Calculated properties

| Compound | System | Functional | Remark | Quadrupole coupling C_Q of ¹⁷O [MHz] |
|---|---|---|---|---|
| a-InGaZnO4 (cooling rate 3 K/ps) | O atom (bonded to 3 In and 1 Ga; to 2 In and 1 Ga without the defect; 2.57 Å from the defect) at interstitial H (charge -1; as a hydroxyl; nearest metals Ga at 2.4 Å, Zn at 2.5 Å, Zn at 2.6 Å, In at 2.7 Å and In at 2.8 Å) | LAK on r2SCAN geometries | such values missed their lab check; a learned potential made the glass; metals trap two of the electrons, and in HSE06 such forms are almost never as stable as charge +1; includes a lasting rearrangement of the glass | 3.59 |